DFT results

Fe5Rh4Cu (space group P4/m) | MACE-MPA-0 (machine-learned potential) | average volume per atom 13 Å³ per atom
SnPb3S4 (space group Cmmm) | r2SCAN | average volume per atom 26 Å³ per atom
Ba4SbScSe10Y2 (space group Cm, No. 8) | r2SCAN | average volume per atom 30 Å³ per atom
Ga2AlNAs2 (space group Imm2) | MACE-MPA-0+D3(BJ) (machine-learned potential) (remark: doubtful: it relaxed to a cell whose proportions differ from the given one's by over 8%) | average volume per atom 18 Å³ per atom